rhombohedral Mo₂MnO₇ [R-3, no. 148], temperature: 800 / PET-OMat / mean linear thermal expansion coefficient from 300 to 800 K by molecular dynamics with a universal interatomic potential 0.7 10⁻⁶/K / max-to-min spread Δα of the unit-cell axial expansivities between 300 and 800 K in MD simulations using a universal potential 8.1 10⁻⁶/K
monoclinic GaLiSi₂O₆ [C2, no. 5], temperature: 800 / PET-MAD / mean linear thermal expansion coefficient from 300 to 800 K by molecular dynamics with a universal interatomic potential -0.6 10⁻⁶/K / max-to-min spread Δα of the unit-cell axial expansivities between 300 and 800 K in MD simulations using a universal potential 9.5 10⁻⁶/K
BaSrHf2O6 [I-42m], temperature: 800 / PET-MAD / mean linear thermal expansion coefficient from 300 to 800 K by molecular dynamics with a universal interatomic potential 9.7 10⁻⁶/K
rhombohedral Cu₇S₈ [R-3m, no. 166], temperature: 800 / PET-MAD / mean linear thermal expansion coefficient from 300 to 800 K by molecular dynamics with a universal interatomic potential 14.5 10⁻⁶/K / max-to-min spread Δα of the unit-cell axial expansivities between 300 and 800 K in MD simulations using a universal potential 0.8 10⁻⁶/K
orthorhombic ordered Na₀.₅Li₀.₅TaO₃ [Immm, no. 71], temperature: 800 / PET-MAD / mean linear thermal expansion coefficient from 300 to 800 K by molecular dynamics with a universal interatomic potential 8.7 10⁻⁶/K
rhombohedral Zr₂RhLiS₆ [R-3, no. 148], temperature: 800 / PET-MAD / mean linear thermal expansion coefficient from 300 to 800 K by molecular dynamics with a universal interatomic potential 24.7 10⁻⁶/K
orthorhombic In₇Ni₁₄Co [Amm2, no. 38], temperature: 800 / PET-OMat, by classical dynamics / mean linear thermal expansion coefficient from 300 to 800 K by molecular dynamics with a universal interatomic potential 16.8 10⁻⁶/K